## trigonal AlNiCo (space group No. 164)
DFT-r2SCAN results
theoretical E_g: 0.0 eV

## LiV2O5 (space group C2/m)
r2SCAN+U results
net magnetization: 0.0 μB/atom